1. gas-phase dissociation SiMe2Et → SiMeEt + CH3: r²SCAN-D4//ωB97X-D3(BJ) (remark: not checked against measurements) bond dissociation energy at 0 K 2.79 eV
2. (100)-oriented orthorhombic HfO2 on amorphous SiO2, Si atom (bonded to 4 O at 1.56 to 1.67 Å; 4.1 Å from the defect's centre; 0.4 Å into the amorphous SiO2 from the interface) at interstitial O (charge 0; 1.3 Å into the amorphous SiO2 from the interface) in a stack: r²SCAN ΔSCF on HSE06 geometries (remark: atoms' shifts narrowly missed their lab check; one small model of the interface; the frozen core made Si's shifts 12% too large in test molecules) core-level Si 2p binding-energy shift (relative to the mean line inside the amorphous SiO2 without the defect) -0.12 eV
3. non-polar orthorhombic (Pbcn) Hf0.5Zr0.5O2 with Ce on 6.25% of the cation sites, clamped to the polar phase's (001) plane at -2% biaxial strain, in its own lowest orientation, one quasi-random Hf15Zr15Ce2O64 cell: r²SCAN (remark: not checked against measurements) energy relative to the polar Pca21 film 13.2 meV per formula unit
4. cubic diamond (C), substitutional O (O_C), N_defect = 1e20 cm^-3, charge state -2, free-carrier scattering omitted: r²SCAN + T-matrix and Boltzmann transport (remark: this method missed its lab check on dopants that give free carriers) mean phonon-defect scattering rate (4 THz) 0.50 ns⁻¹, mean phonon-defect scattering rate (6 THz) 3.5 ns⁻¹, mean phonon-defect scattering rate (8 THz) 87 ns⁻¹, mean phonon-defect scattering rate (12 THz) 180 ns⁻¹, mean phonon-defect scattering rate (16 THz) 150 ns⁻¹, mean phonon-defect scattering rate (24 THz) 120 ns⁻¹
5. CO2* on O-precovered Ru(0001), 9.8 O nm⁻², lateral cell area: 1.02 nm²: rev-vdW-DF2 O-C bond length within the adsorbate 1.17 Å
6. InGaZnO4 in the amorphous phase, O atom (of a hydroxyl; neighbours Ga at 1.89 Å (which has 4 O), In at 2.25 Å (6 O); H at 0.987 Å; 0.99 Å from the defect) at interstitial H (charge -1; as a hydroxyl; nearest metals Ga at 2.5 Å, Ga at 2.7 Å, In at 2.8 Å, Ga at 3.2 Å and Zn at 3.2 Å): r²SCAN (remark: not checked against measurements; a learned potential made the glass; it may ionize in a larger cell; metals trap two of the electrons, and in HSE06 such forms are almost never as stable as charge +1; includes a lasting rearrangement of the glass; without the cell's charged background, about 0.2 eV higher per unit of positive charge; with the core hole its sign may differ) initial-state O 1s binding-energy shift (relative to its element's mean in the defect-free film) 0.87 eV, initial-state O 1s binding-energy shift (relative to the same atom without the defect) 0.51 eV
7. single Rh adatom at a square-microfacet (A-type) step on the Cu(111) surface: r²SCAN+rVV10 (remark: this method missed its lab check on metal adatoms; one such structure, met by chance) adsorption energy from the free atom, once it has entered or rearranged the surface -5.201 eV
8. clean amorphous Al2O3, (dimethylamino)trimethylsilane adsorbed, slab cell with a surface area of 1.11 nm²: optB88-vdW//r²SCAN+rVV10 (remark: not checked against measurements; one patch of a glass that a learned potential made) molecular adsorption energy (negative if bound) -1.96 eV
9. AlN(0001) surface with spectator H adatoms away from the reaction site, reaction NH2* + H* → NH* + H2(g) (elimination from an adsorbed fragment; the group's H leaves with the other site's H) at two neighbouring top atoms (Al-NH2 and Al-H), θ_H = 0.75 ML, cell area 1.00 nm²: HSE06-D3(BJ)//r²SCAN+rVV10 (remark: not checked against measurements; the surface rearranged as it relaxed) reaction energy (to the separated products) 1.05 eV, reaction energy (to the adsorbed products, before desorption) 0.66 eV, desorption energy of the gaseous product 0.40 eV
10. LaAlO3 glass, reaction La-O + NH3 → La-NH2 + H-O of one molecule with one La-O bond, at one 2.37 Å bond picked for a low product, with the attacked La bonded to 6 O, and the leaving O to 4 La at angles of 96°, 115° and 138° to the bond: PBE0-D3(BJ) on r²SCAN+rVV10 geometries (remark: barely checked against measurements; a learned potential made the glass; other bonds change too; probably about 0.2 eV too low, to judge by coupled cluster on molecules; the search is unsure in glasses with a metal; includes the molecule's move from another atom, where it may react more easily; the attacked bond doesn't fully break) activation barrier (from the molecule's lowest state beside the bond) 1.87 eV
11. Mo(110) (clean surface), N atom (in C6H18HfN3; bonded to 2 C and Hf) of the adsorbed product of the step Hf(NMe2)4 → Hf(NMe2)3* + NMe2*, θ = 0.89 nm⁻²: PBEsol ΔSCF on r²SCAN+rVV10 geometries (remark: not checked against measurements; the product may have lower forms; the hole is probably overscreened in this small cell; a charge-transfer final state, so the main line may lie higher) core-level N 1s binding-energy shift (relative to N bonded to 2 C and Hf in gaseous Hf(NMe2)4, after adding the adsorbate-free surface's work function) -0.06 eV
12. Hf2Si2O5N2 glass, reaction Si-N + NH3 → Si-NH2 + H-N of one molecule with one Si-N bond, at one 1.7 Å bond picked as typical, with the attacked Si bonded to 2 O and 2 N, and the leaving N to 3 Si at angles of 122° and 123° to the bond, before the molecule comes: r²SCAN+rVV10 (remark: a learned potential made the glass) Bader charge of the attacked Si 3.18 e, Bader charge of the leaving N -2.33 e
13. amorphous phase of In-Ga-Zn-O with 2:2:1 cation stoichiometry, In atom (bonded to 5 O; to 6 O without the defect; 3.58 Å from the defect) at interstitial H (charge -1; as H on metal; nearest metals Zn at 1.6 Å, In at 2.3 Å, In at 2.6 Å, Ga at 3.4 Å and In at 3.6 Å): HSE06 on r²SCAN geometries (remark: such values missed their lab check, which had only other elements; a learned potential made the glass; usually not the lowest form at this charge) quadrupole coupling C_Q of ¹¹⁵In 336 MHz
14. gaseous LaCp2, name: bis(cyclopentadienyl)lanthanum: PBE0-D3(BJ)//ωB97X-D3(BJ) (remark: not checked against measurements; a ground state's spin is unsure; not a one-electron transition, so may not be a spectrum's first strong band) anion vertical detachment energy 0.46 eV
15. non-crystalline In-Zn oxide of metal composition In:Zn = 1:2, O atom (bonded to 2 In and 2 Zn at 1.96 to 2.20 Å), defect-free, melt-quenched sample 2: r²SCAN (remark: such values missed their lab check; a learned potential made the glass) quadrupole coupling C_Q of ¹⁷O 1.77 MHz, field-gradient asymmetry η 0.70
16. diamond cubic Si (No. 227), Au–H defect pair (Au_Si–H_i), spin-polarized, total moment 2 μB at charge state 0 and 1 μB at charge state -1: r²SCAN (remark: the spin is unsure; one vibration describes it poorly; the carrier moves to other atoms on the way, and a lower barrier may exist; such barriers missed their lab check, and real ones can be far lower) Marcus capture barrier (electron capture at charge 0) 0.07 eV
17. CH2NH(ads) → CH2N(ads) + H(ads) on Si-terminated NbSi2(10-12): RPBE//rev-vdW-DF2 (remark: not checked against measurements; the surface itself rearranges) reaction energy (each species adsorbed separately) -0.22 eV
18. the reaction cyclo[C(CH2CH3)(SiI)CHCHCHCH]* → cyclo[C(CH2CH3)(Si)CHCHCHCH]* + I* on Si-terminated CoSi2(111): rev-vdW-DF2 (remark: this method missed its lab check; the saddle has no imaginary mode on a rigid slab; an earlier saddle may be higher) activation barrier from the adsorbed reactant 0.37 eV
19. non-crystalline In-Ga oxide of metal composition In:Ga = 3:1, O atom (neighbours Ga at 1.86 Å (which has 4 O), In at 2.11 Å (5 O), In at 2.12 Å (6 O); 3.4 Å from the defect) at an O vacancy holding one H (charge -1; as H on metal; the missing O was bonded to 3 In and 1 Ga; nearest metals Ga at 1.6 Å, In at 2.3 Å, In at 2.6 Å, In at 3.0 Å and In at 3.6 Å): HSE06 on r²SCAN geometries (remark: such values missed their lab check; a learned potential made the glass; it may ionize in a larger cell; metals trap two of the electrons, and in HSE06 such forms are almost never as stable as charge +1) quadrupole coupling C_Q of ¹⁷O 4.84 MHz, field-gradient asymmetry η 0.35
20. a free-standing (111) film of 5 cation layers cut from cubic P-43m ZrO2, with 2 H2O taken up on each face per 45 Å² cell: PBEsol on r²SCAN+rVV10 geometries (remark: not checked against measurements; the film left that phase as it relaxed, and what it became depends on the search) excess energy per surface area (mean of both faces, relative to the crystal and free H2O at 0 K) 0.212 J/m², energy relative to the bulk monoclinic (P21/c) phase and free H2O at 0 K 159.8 meV per cation
21. wurtzite ZnO (P63mc), Ni on Zn's site, in its lowest form at each charge: r²SCAN (remark: not checked against measurements) relaxation volume (charge +1, Fermi level at the valence band top) 0.5 Å³, relaxation volume (charge +1, Fermi level at the conduction band bottom) 2.2 Å³, slope of the formation energy with tensile biaxial strain in the (001) plane (charge +1, Fermi level at the valence band top) -15 meV/%, slope of the formation energy with tensile strain under uniaxial stress along [100] (charge +1, Fermi level at the valence band top) -4 meV/%
22. Ni substituting for W at the Σ7 (321)[-111] symmetric tilt grain boundary in bcc W, 60-site bicrystal (narrowest width 5.5 Å, GBs 13 Å apart) with one Ni per 0.38 nm² of GB, stretched normal to the GB plane at 0 K with the lateral cell vectors frozen: r²SCAN mean lateral stress (at the highest normal stress, tension positive) 19.1 GPa, shear stress on the boundary plane (at the highest normal stress) 0.0 GPa
23. an isolated pair of neutral He and Na atoms, lowest electronic state found, spin-unrestricted: scalar-relativistic r²SCAN net number of unpaired spins (0.05 Å apart) 1, net number of unpaired spins (0.07 Å apart) 1, net number of unpaired spins (0.1 Å apart) 1, net number of unpaired spins (0.125 Å apart) 1, net number of unpaired spins (0.15 Å apart) 1, net number of unpaired spins (0.2 Å apart) 1
24. baddeleyite-type HfO2, vacant O site (Vac_O), oxygen site having 4 hafnium neighbours, mean distance 2.20 Å, excess of spin-up over spin-down worth 1 μB at charge -1 and 2 μB at charge -2: DD-r²SCAN (remark: the spin is unsure) mass-weighted displacement ΔQ between the charge states (-1/-2) 2.33 amu^½ Å, largest displacement of an atom between the charge states (-1/-2) 0.17 Å